Calculated properties

a-InGaZnO$_{4}$, O atom (bonded to 2 In and 1 Ga; 3.91 Å from the defect) at interstitial H (charge -1; as H on metal; nearest metals In at 1.8 Å, Zn at 2.0 Å, Ga at 2.9 Å, Ga at 3.0 Å and Ga at 3.2 Å) by HSE06 on r2SCAN geometries (remark: such values missed their lab check; a learned potential made the glass; usually not the lowest form at this charge; includes a lasting rearrangement of the glass) -> C_Q (e²qQ/h) of ¹⁷O -5.38 MHz